Simulation summary

gaseous SeH(iPr)⁻, doublet, in loosely held pieces, anion of: hydrido(isopropyl)selenium
functional: ωB97X-D3(BJ)
remark: the ion is at best metastable
ZPE: 2.594 eV